Computed values

In vacancy–H complex near the amorphous Al2O3/bixbyite In2O3(001) interface, 3.7 Å deep in bixbyite-phase In2O3, relative to interface 1 / DFT (r2SCAN) (remark: one site in one model; the same calculation in HSE06 missed its lab check) / transition level above valence band of bixbyite In2O3 (+1/-1) 0.63 eV / transition level above valence band of bixbyite In2O3 (+1/-2) 0.63 eV